First-principles data

Within r²SCAN+rVV10, SiCl<sub>2</sub> on the (0001) face of low-quartz SiO<sub>2</sub> bearing 9.7 geminal silanol groups per nm² (coverage 0.70 per nm², intact) is found to have a min. d(Si–O), adsorbate Si to surface O of 1.97 Å, a length of the shortest O-H···Cl H-bond, measured from the surface H atom to the acceptor of 2.17 Å and a largest Δd(Si-Cl) on adsorption of 0.099 Å.